DFT results

Sr2HfSnO6 (Fm-3m, No. 225) (4.5 GPa) was studied in r²SCAN, where its electron effective mass m* equals 0.37 mₑ. Within GGA-PBEsol, Sc4YInN6 (C2/m, No. 12) (remark: doubtful) is found to have an electron effective mass m* of 0.32 mₑ. Within LDA, MgGeO3 (I4/mcm) is found to have an electron effective mass m* of 0.30 mₑ. WO3 (tungsten(VI) oxide) (Cmcm, No. 63) (uniaxial [100] strain of -1%) was studied in GGA-PBEsol, where its electron effective mass m* equals 0.38 mₑ. Experiment gives unstrained WO3 (P21/c) an electron mass of 0.9 m_e (298 K, approximate value). Within MS2, Ga4PAs3 (Amm2) is found to have an electron effective mass m* of 0.06 mₑ. Measurements on GaP0.25As0.75 (alloy, F-43m) find an electron mass of 0.15 m_e (5.7e+18 carriers per cm³, 300 K, n-type, reflectivity and Faraday rotation). Within GGA-PBE, Sc2O3 (R-3c) (at 6 GPa) is found to have an electron effective mass m* of 1.67 mₑ. Within GGA-PBEsol, a 2D slab of TiSn2S6 is found to have an electron effective mass m* of 0.78 mₑ. Within GGA-PBE, ScAlAs2 (P3m1, No. 156) is found to have an electron effective mass m* of 0.74 mₑ. A sheet of LaLuGeI2 was studied in GGA-PBE, where its electron effective mass m* equals 0.26 mₑ. HfZrO4 (HZO) (Pc, No. 7) was studied in r²SCAN, where its electron effective mass m* equals 1.37 mₑ. InAlO3 (Imma, No. 74) was studied in LAK, where its electron effective mass m* equals 0.32 mₑ. ScInN2 (C2/m) (+1.6% biaxial strain in the (001) plane) was studied in GGA-PBEsol, where its electron effective mass m* equals 0.15 mₑ. Within GGA-PBE, HfTiO4 (hafnium titanate) (P21212, No. 18) (-2% equibiaxial strain in (001)) (remark: doubtful) is found to have an electron effective mass m* of 5.28 mₑ. Within PBE+D3(BJ), SiC7 (P-43m, No. 215) is found to have an electron effective mass m* of 0.42 mₑ. Ga2Al2PAs3 (P-4m2, No. 115) (+1% biaxial (001) strain at constant perpendicular cell length) was studied in r2SCAN+D3(BJ)-ATM, where its electron effective mass m* equals 0.16 mₑ. Rb2PtC2 (P-3m1) (on the lattice of K2PtC2) was studied in LDA, where its electron effective mass m* equals 0.28 mₑ. Within GGA-PBEsol, ZrS2 (zirconium(IV) sulfide) (Pca21, No. 29) (uniaxial [100] strain of +0.75%) is found to have an electron effective mass m* of 0.76 mₑ. Al2S3 (aluminium sulfide) (R3, No. 146) was studied in PBEsol+D3(BJ), where its electron effective mass m* equals 0.43 mₑ. Within PBE+D3, In3GaSe3S (P3m1, No. 156) (-3% equibiaxial strain in (0001)) is found to have an electron effective mass m* of 0.12 mₑ. LaYGa2O6 (R32, No. 155) was studied in GGA-PBE, where its electron effective mass m* equals 0.49 mₑ. Within GGA-PBEsol, HfGeO4 (hafnium germanate) (Pmn21, No. 31) is found to have an electron effective mass m* of 0.36 mₑ. Within PBE+D3(BJ), ZrPtS4 (P-1, No. 2) is found to have an electron effective mass m* of 0.90 mₑ. Within LDA, Bi5AsSe3Te3 (P3m1, No. 156) (remark: doubtful: the gap is so narrow that the bands may be inverted) is found to have an electron effective mass m* of 0.32 mₑ. In5Ga3Se6S2 (P3m1, No. 156) was studied in LDA, where its electron effective mass m* equals 0.07 mₑ.